First-principles data

According to HSE06 hybrid DFT, ordered Mg0.25Cd0.25Zn0.5Se (I-4, #82) has a computed bandgap energy of 2.42 eV.
At the r²SCAN+rVV10 level, Cu2ZnSiTe2Se2 (P1, #1) shows a computed bandgap energy of 1.01 eV.
At the evGW0 level, Tl3S2 (Pm, #6) shows a computed bandgap energy of 0.72 eV.
Measurements on CaTiO3 (Pnma) find a band gap of 3.5 eV (perovskite, approximate). According to HSE06 hybrid DFT, orthorhombic calcium titanium oxide has a computed bandgap energy of 3.95 eV.
At the HSE06+D3 level, ordered ZnSe0.5S0.5 (P-4m2, #115) shows a computed bandgap energy of 2.85 eV.
According to HSE06 hybrid DFT, Cd5Se4S (P3m1) has a computed bandgap energy of 1.57 eV.
At the r²SCAN+U level, Lu2NiRhO6 (P21/c, #14) shows a computed bandgap energy of 0.00 eV.
According to HSE06 hybrid DFT, CuC6N2H16Br4 (P-1, #2) has a computed bandgap energy of 2.17 eV.
According to MS2, CaPd7 (Fm-3m) has a computed bandgap energy of 0.00 eV.
At the r²SCAN+rVV10 level, Hg2InBi5 (Cm) shows a computed bandgap energy of 0.00 eV.
At the HSE06 hybrid DFT level, Bi3Te2Se (P-3m1) shows a computed bandgap energy of 0.00 eV.
At the r2SCAN meta-GGA level, KZnP (P63/mmc, #194) shows a computed bandgap energy of 1.35 eV.
At the HSE06 hybrid DFT level, Ca6N3H2Br (P-3m1, #164) shows a computed bandgap energy of 3.11 eV.
At the G0W0 with spin-orbit coupling level, silver bichromate (Ag2Cr2O7) (P-1, #2) shows a computed bandgap energy of 2.41 eV.
At the r²SCAN+rVV10 level, RbMnVO4 (P63) shows a computed bandgap energy of 2.16 eV.
At the HSE06 hybrid DFT level, AgCuIn2S4 (I-42m, #121) shows a computed bandgap energy of 1.15 eV.
At the HSE06 hybrid DFT level, CuGaGeS4 (I-4, #82) shows a computed bandgap energy of 2.76 eV.
According to HSE06 hybrid DFT, orthorhombic beta-lithium metaaluminate has a computed bandgap energy of 6.89 eV.
At the r2SCAN meta-GGA level, Dy2Tm3Ge4 (P21/c, #14) (remark: 4f levels left out) shows a computed bandgap energy of 0.00 eV.
At the r2SCAN meta-GGA level, Pt2Bi3 (P63/mmc, #194) shows a computed bandgap energy of 0.00 eV.
According to r2SCAN meta-GGA, Mn3Co4Ga (R-3m, #166) has a computed bandgap energy of 0.00 eV.
At the HSE06 hybrid DFT level, Li4BaAs2 (R-3m) shows a computed bandgap energy of 1.23 eV.
According to r2SCAN meta-GGA, Cu3GaS4 (I-42m) has a computed bandgap energy of 0.00 eV.
At the r2SCAN meta-GGA level, Cu17In2 (R-3m, #166) shows a computed bandgap energy of 0.00 eV.
According to an optimally tuned hybrid with spin-orbit coupling, Ba2PtH6 (Cmce, #64) has a computed bandgap energy of 3.00 eV.
At the HSE06 hybrid DFT level, CaSb2Te4 (R-3m, #166) shows a computed bandgap energy of 0.87 eV.
At the HSE06 hybrid DFT level, Ba2InOsO6 (Fm-3m, #225) shows a computed bandgap energy of 2.40 eV.
According to G0W0 with spin-orbit coupling, Sb2TeS2 (C2/m, #12) has a computed bandgap energy of 0.75 eV.
At the DFT (PBEsol) level, Zr2S3 (C2/m, #12) shows a computed bandgap energy of 0.00 eV.
Experimentally, Ta2O5 (phase not stated) has a band gap of 4.0 eV (approximate). At the GW (G0W0 from HSE06) level, tantalum(V) oxide (Ta2O5) (C2, #5) shows a computed bandgap energy of 4.36 eV.
As measured, Ca2Si (Pnma) has a band gap of 0.9 eV (298 K). At the HSE06 hybrid DFT level, orthorhombic dicalcium silicide (Pnma, #62) shows a computed bandgap energy of 0.71 eV.
At the HSE06 hybrid DFT level, Ag2MgSiS4 (I-42m, #121) shows a computed bandgap energy of 2.67 eV.